Simulation summary

Q: What does PBEsol give for TaNiGa (space group P-6m2)?
A: The bulk modulus is 201 GPa.

Q: What does PBEsol give for RuRb$_{2}$Cl$_{5}$Br (space group I4mm, no. 107)?
A: The bulk modulus is 14 GPa.